Calculated properties

Li_Nb in a-Ni60Nb40, averaged over the different sites by PBEsol on r²SCAN geometries (remark: not checked against measurements; a learned potential made the glass; only 2 sites gave a value; sites were chosen for an easy hop of the host's atom) → binding energy to a neighbouring Nb vacancy (positive if they attract) -0.09 eV, barrier to hop into a neighbouring Nb vacancy 0.31 eV
V substituting for Nb in amorphous NbN, averaged over the different sites by PBEsol on r²SCAN geometries (remark: not checked against measurements; a learned potential made the glass; sites were chosen for an easy hop of the host's atom) → binding energy to a neighbouring Nb vacancy (positive if they attract) -0.13 eV, barrier to hop into a neighbouring Nb vacancy 1.08 eV, activation energy of the vacancy hop relative to Nb's own (barrier difference less binding) -0.33 eV